Calculated properties

1. single layer of MoS₂, modified by S→Cl substitution at 2.9 per nm², recoil ejection of MoCl from the surface, Mo at z_top − 1.90 Å (z_top = highest atom), MoCl kicked as one unit along the outward normal with its shared ligands, bonded to the surface via 4 Mo-S, 1 Mo-Cl and 2 Cl-Mo, A = 1.40 nm², T = 0 K, 14.76 eV recoil, single trajectory, fragment = kicked atoms + ligands that went with them − any that came off: r²SCAN molecular dynamics sphere-integrated spin magnetization of the escaping fragment at 12.87 fs 0.35 μ_B, sphere-integrated spin magnetization of the escaping fragment at 25.24 fs 1.42 μ_B, sphere-integrated spin magnetization of the escaping fragment at 40.58 fs 2.43 μ_B, sphere-integrated spin magnetization of the escaping fragment at 60.83 fs 3.10 μ_B, sphere-integrated spin magnetization of the escaping fragment at 78.66 fs 3.09 μ_B, sphere-integrated spin magnetization of the escaping fragment at 100.09 fs 3.10 μ_B
2. gas-phase reaction Si(OCH₃)₄ + HI → SiI(OCH₃)₃ + CH₃OH: CCSD(T)//ωB97X-D3(BJ) Δ_rH(298 K) 31.4 kJ mol⁻¹
3. clean Si(001)-2×1 with +1.5% in-plane biaxial strain, neutral S atom on Si's site, slab model with a 2.44 nm² lateral cell: r²SCAN+rVV10 (remark: the reference's carrier lies at the surface, so it depends on that one's depth) bond-averaged d(S–host) for S in the surface atomic layer 2.36 Å, mean S–host bond length in the third atomic layer (under a dimer row) 2.37 Å, average bond length between a S atom in the sixth atomic layer and its host neighbors 2.45 Å
4. polar orthorhombic HfO₂ (Pca2₁, no. 29), complex of a F dopant on an O site and a F dopant on an O site, charge -1, spin 1/2, on the O site with 3 Hf at a mean 2.10 Å and the O site with 4 Hf at a mean 2.18 Å, about C1 symmetry, nucleus: Hf with 6 O at 2.09 to 2.26 Å, 3.19 Å from the atom with the most spin: HSE06 (remark: hardly checked against measurements for such a metal; this charge is never the stable one; the electron may be partly the host's own; the orbital term is left out, and may be large; the isotropic part lacks core polarization) isotropic hyperfine coupling constant of ¹⁷⁷Hf -32.0 MHz, axial part (A∥ − A_iso)/2 of the ¹⁷⁷Hf hyperfine tensor 6.62 MHz
5. N on O's site with added H near the interface of amorphous Al2O3 on β-Ga2O3(-201), at a depth of 3.3 Å inside the β-Ga₂O₃, measured from interface 1: TASK (remark: one site in one model; the passivant doesn't stay bonded at the defect; the same calculation in HSE06 missed its lab check) thermodynamic transition level ε(+3/+2) relative to the β-Ga₂O₃ VBM 0.34 eV, thermodynamic transition level ε(+3/0) relative to the β-Ga₂O₃ VBM 0.27 eV
6. porous organosilicate glass (SiCOH) with two methyl groups to three Si (modelled as Si27C18O45H54), reaction Si-CH3 + HBr → Si-Br + CH4 of one molecule with one Si-CH3 bond, at one 1.84 Å bond picked as typical, with the attacked Si bonded to 3 O and 1 C, and the leaving C to 3 H and 1 Si at angles of 110°, 111° and 111° to the bond: r²SCAN on r²SCAN+rVV10 geometries (remark: not checked against measurements; the glass is a bond-switching model) relative energy ΔE of the reactant complex (free gas + empty glass = 0) -0.23 eV
7. a single Zn adatom on Au(111): r²SCAN+rVV10 d_min(adatom–Au) at the lowest-energy adsorption site 2.53 Å, elevation above the unadsorbed surface's outermost atom at the energetically lowest site 1.83 Å, net atomic charge from Bader analysis at the most stable site 0.45 e, adatom local spin magnetic moment, magnitude, by Hirshfeld analysis at the energetically most favourable site 0.00 μ_B, energy in the hcp hollow less that in the fcc hollow -0.003 eV
8. the aqueous cleavage of the Si-C bond of Si(OH)3-CH3 (a cluster model of a low-k organosilicate) by HF, 1 further explicit water, etchant at 1 mol/L, an alternative to the lowest path found, dissociative path: LC-ωPBE-D3(BJ)/SMD//B3LYP-D4 (remark: this method missed its lab check; rough, as a constrained structure stands in for a saddle) Gibbs free energy barrier at 25 °C (largest rise from the reactants or any preceding minimum) 187.6 kJ mol⁻¹
9. diamond cubic Si (Fd3̄m, no. 227), complex of an Au substitutional and a Sn substitutional, charge +1, spin 1, about C3v symmetry, nucleus: Si with 3 Si at 2.34 to 2.36 Å and 1 Au at 2.42 Å, 2.42 Å from the atom with the most spin, mean of 3 alike: PBEsol on HSE06 geometries (remark: the ground state is unsure) N↑ − N↓ in the atom's Voronoi cell 0.192 electrons
10. amorphous oxide with a metal composition of In:Ga:Zn = 2:3:1, O atom (bonded to 1 In and 2 Ga at 1.83 to 2.11 Å), non-defective cell, melt-quench realization 6: LAK on r²SCAN geometries (remark: such values missed their lab check; a learned potential made the glass) ¹⁷O quadrupolar coupling constant C_Q 4.69 MHz
11. Ru (P63/mmc), ordered alloy with Zr on 1 of 16 Ru sites, neutral Ru15Zr cell of symmetry P-6m2, in tension along [0001], other stresses relaxed: RPBE (remark: not checked against measurements; earlier instabilities weren't tested; the pure host has one before its peak) ideal tensile strength (first maximum of the true stress) 29.6 GPa, engineering strain corresponding to the ideal tensile strength 12.5 %, change in ideal tensile strength relative to the pure host -25.8 %
12. Ga3AlP4 (P-43m), interstitial N, an ordered alloy, in the growth that favours it most, with chemical potentials relative to the elements of -1.76 eV for N: r²SCAN with HSE06 band edges (remark: a lower state may be missing; the defect may not keep this charge in a larger cell; not checked against measurements) charge-state +3 formation energy (E_F at the VB maximum) 4.04 eV